Simulation summary

We ran r2SCAN on Cd3Zn2STe4 (Cm, monoclinic) (at p = 3 GPa) and found that its hole conductivity effective mass (directional harmonic mean) is 0.254 m0. When Pb2Cd3SeTe4 (Cm, monoclinic) is calculated with PBEsol, the hole conductivity effective mass (directional harmonic mean) is 0.751 m0. We ran AM05 on PbCu3InS4 (Ama2) and found that its hole conductivity effective mass (directional harmonic mean) is 0.593 m0. We ran r2SCAN on BiNbO4 (Cmcm) (remark: doubtful) and found that its hole conductivity effective mass (directional harmonic mean) is 2.772 m0. We ran OFR2 on InAl2PSb2 (Cm) and found that its hole conductivity effective mass (directional harmonic mean) is 0.375 m0. We ran vdW-DF on GaS (R-3m) (+2% biaxial strain in the (10-10) plane, other dimensions held) and found that its hole conductivity effective mass (directional harmonic mean) is 0.592 m0. When Mg2Al2Se5 (P-3m1, trigonal) (at p = 1 GPa) is calculated with PBEsol+D3(BJ), the hole conductivity effective mass (directional harmonic mean) is 0.591 m0. We ran r2SCAN on Ag2InSbSe4 (Aem2, orthorhombic) (remark: doubtful) and found that its hole conductivity effective mass (directional harmonic mean) is 1.050 m0. We ran rev-vdW-DF2 on Pb2ZnO2Cl2 (C2/m, monoclinic) (fixed Sn2ZnO2Cl2 cell) and found that its hole conductivity effective mass (directional harmonic mean) is 1.077 m0. When BaSrTi2O6 (P4mm, tetragonal) is calculated with PBEsol (remark: doubtful), the hole conductivity effective mass (directional harmonic mean) is 1.176 m0. When Cs2CdSnTeSe3 (Cmm2, orthorhombic) is calculated with r2SCAN+D3(BJ)-ATM, the hole conductivity effective mass (directional harmonic mean) is 0.657 m0. We ran r2SCAN on Y2S3 (Fddd, orthorhombic) (biaxial ε∥ = -2%, (001) plane) and found that its hole conductivity effective mass (directional harmonic mean) is 0.725 m0, its E_strained − E_unstrained is 7.303 meV per atom and its avg. in-plane stress (+ = tension) is -2.241 GPa. We ran HSE06 on Li2Ta2SeO3 (P3m1, trigonal) (remark: doubtful) and found that its hole conductivity effective mass (directional harmonic mean) is 0.698 m0. When KAgC2N2 (R-3m, rhombohedral) is calculated with WC, the hole conductivity effective mass (directional harmonic mean) is 3.287 m0. We ran r2SCAN on wurtzite-derived Zn2PN3 (uniaxial strain ε = +2.4% along [100]) and found that its hole conductivity effective mass (directional harmonic mean) is 0.855 m0, its E_strained − E_unstrained is 5.145 meV per atom and its uniaxial tensile stress (negative in compression) is 6.704 GPa. When Cd5Zn2Se7 (R3m, rhombohedral) is calculated with AM05, the hole conductivity effective mass (directional harmonic mean) is 0.216 m0. When CsAg2CdF5 (Immm, orthorhombic) is calculated with HLE17 (remark: doubtful), the hole conductivity effective mass (directional harmonic mean) is 3.157 m0. When YF3 (Pmmn, orthorhombic) is calculated with HLE17 (remark: doubtful), the hole conductivity effective mass (directional harmonic mean) is 2.160 m0. We ran LDA on W4Se5Te3 (Cm) and found that its hole conductivity effective mass (directional harmonic mean) is 0.996 m0. When B6P5As (Cm) (+1.12% shear strain between [001] and [010]) is calculated with r2SCAN, the hole conductivity effective mass (directional harmonic mean) is 0.265 m0, the E_strained − E_unstrained is 0.810 meV per atom and the shear stress is 1.936 GPa. We ran PBEsol on TlAuCdS2 (P2/c, monoclinic) (fixed TlAgCdS2 cell) and found that its hole conductivity effective mass (directional harmonic mean) is 0.856 m0, its Hill-averaged shear modulus GH is 6.73 GPa, its Young's modulus (Voigt–Reuss–Hill average) is 18.70 GPa, its Poisson's ratio (Hill) is 0.389 and its longitudinal wave velocity of the polycrystalline aggregate is 2.188 km/s. When SiO2 (P6322, hexagonal) is calculated with PBEsol (remark: doubtful), the hole conductivity effective mass (directional harmonic mean) is 1.660 m0. We ran vdW-DF on delafossite LaCuO2 (+3% biaxial strain in (11-20), no Poisson relaxation) (remark: doubtful) and found that its hole conductivity effective mass (directional harmonic mean) is 2.352 m0. We ran TASK on Sb4SSe3Te2 (R3m, rhombohedral) (biaxial ε∥ = -2%, (0001) plane) and found that its hole conductivity effective mass (directional harmonic mean) is 1.033 m0. When monoclinic benzene (C6H6) (at p = 4 GPa) is calculated with HSE06+D3 (remark: doubtful), the hole conductivity effective mass (directional harmonic mean) is 1.758 m0. When rutile SnO2 (biaxial ε∥ = +3%, (100) plane) is calculated with r2SCAN+rVV10, the hole conductivity effective mass (directional harmonic mean) is 1.671 m0, the E_strained − E_unstrained is 18.67 meV per atom and the avg. in-plane stress (+ = tension) is 8.206 GPa. When PbBi2O6 (P-31m, trigonal) is calculated with r2SCAN, the hole conductivity effective mass (directional harmonic mean) is 0.615 m0. When In3Ga2AlP6 (Pm) is calculated with r2SCAN, the hole conductivity effective mass (directional harmonic mean) is 0.255 m0. We ran rev-vdW-DF2 on Ga8Te5Se3 (Pm) (Pm order with 36% unlike pairs) (remark: doubtful: the gap is so narrow that the bands may be inverted) and found that its hole conductivity effective mass (directional harmonic mean) is 0.191 m0. When ICl3 (P-1, triclinic) is calculated with r2SCAN+rVV10, the hole conductivity effective mass (directional harmonic mean) is 2.322 m0. We ran r2SCAN on BaSrCa4P2As2 (I4mm, tetragonal) and found that its hole conductivity effective mass (directional harmonic mean) is 1.688 m0. When HfTiMo2O10 (P-1, triclinic) (uniaxial strain ε = +1.6% along [001]) is calculated with r2SCAN+rVV10, the hole conductivity effective mass (directional harmonic mean) is 0.692 m0, the E_strained − E_unstrained is 2.964 meV per atom and the uniaxial tensile stress (negative in compression) is 4.155 GPa.